triclinic ordered Hf2AsO2Br0.5Cl0.5 (space group P1, No. 1) / PBEsol0 (remark: doubtful: it includes the strain energy of another functional's geometry) / energy of mixing from Hf2AsO2Cl and Hf2AsO2Br in the P21 structure: 1.273 meV/atom